At the HISS level, an iridium-on-gallium substitution (Ir<sub>Ga</sub>) in beta-Ga<sub>2</sub>O<sub>3</sub> (space group C2/m) (Ga site, CN = 6 (O), d<sub>avg</sub> = 2.00 Å, M = 2 μB (q = +2), 1 μB (q = +1)) (remark: such values missed their lab check) shows a vertical optical emission energy, conduction band to defect, charge +2 before capture of 3.11 eV and a vertical excitation energy from the defect level to the CBM, initial charge state +1 of 4.82 eV. At the DD-r2SCAN level, a titanium-on-hafnium substitution paired with a fluorine-on-oxygen substitution (Ti<sub>Hf</sub>–F<sub>O</sub>) in monoclinic HfO<sub>2</sub> (on O bonded to 3 Hf at 2.08 Å on average, magnetization 0 μB per cell at charge +1 and 1 μB per cell at charge 0, not the lowest-energy form at charge 0) (remark: such values missed their lab check) shows a vertical optical emission energy, conduction band to defect, charge +1 before capture of 1.76 eV and a vertical excitation energy from the defect level to the CBM, initial charge state 0 of 4.04 eV. According to HISS, a vacant oxygen site paired with a scandium-on-hafnium substitution (Va<sub>O</sub>–Sc<sub>Hf</sub>) in ordered Hf<sub>0.5</sub>Zr<sub>0.5</sub>O<sub>2</sub> (space group Pc) (at an O site coordinated by 2 Hf and 2 Zr (mean distance 2.19 Å), magnetic moment 1 μB in charge state -2 and 0 μB in charge state -3, metastable configuration in charge state -3) (remark: the pair isn't bound at some charges; the host also self-traps holes; such values missed their lab check) has a vertical emission energy for radiative hole capture at charge state -3 of 5.51 eV. At the r2SCAN level, Co on Ti's site in anatase TiO2 (space group I41/amd) (net spin 3 μB at charge 0 and 4 μB at charge -1, in a metastable form at charge 0) (remark: the same atoms are lower as another defect; a lower electronic state was found; such energies were too low in their lab check) shows a vertical optical emission energy, conduction band to defect, charge 0 before capture of 0.67 eV. According to HISS, Mg on Si's site next to interstitial C in 4H-SiC (space group P63mc) (on the quasi-cubic site of Si, net spin 1 μB at charge -1 and 0 μB at charge -2) (remark: such values missed their lab check) has a vertical optical emission energy, conduction band to defect, charge -1 before capture of 0.23 eV, a vertical excitation energy from the defect level to the CBM, initial charge state -2 of 1.41 eV, a vertical emission energy for radiative hole capture at charge state -2 of 2.27 eV and a vertical photoionization energy for hole emission from charge state -1 of 3.45 eV. At the DD-r2SCAN level, C on Si's site next to a vacancy of N in β-Si3N4 (space group P63/m) (on the N site with 3 Si neighbours at a mean 1.74 Å, net spin 0 μB at charge -1 and 1 μB at charge -2, in a metastable form at charge -1) (remark: such values missed their lab check) shows a vertical optical emission energy, conduction band to defect, charge -1 before capture of 1.74 eV, a vertical excitation energy from the defect level to the CBM, initial charge state -2 of 3.61 eV, a vertical emission energy for radiative hole capture at charge state -2 of 3.34 eV and a vertical photoionization energy for hole emission from charge state -1 of 5.21 eV. At the DD-r2SCAN level, interstitial O in wurtzite AlN (space group P63mc) (net spin 1 μB at charge -1 and 0 μB at charge -2, in a metastable form at charge -2) (remark: one charge is never the lowest (negative U); such values missed their lab check) shows a vertical optical emission energy, conduction band to defect, charge -1 before capture of 1.15 eV, a vertical excitation energy from the defect level to the CBM, initial charge state -2 of 4.71 eV, a vertical emission energy for radiative hole capture at charge state -2 of 1.94 eV and a vertical photoionization energy for hole emission from charge state -1 of 5.50 eV.